r²SCAN gives ThAgPO (space group P4/nmm) a closest Th–O contact distance of 2.40 angstrom and a closest Ag–P contact distance of 2.67 angstrom.
r²SCAN predicts that HfZrSi2O8 (space group No. 119) has a closest Si–O contact distance of 1.62 angstrom, a closest Hf–O contact distance of 2.12 angstrom and a closest Zr–O contact distance of 2.13 angstrom.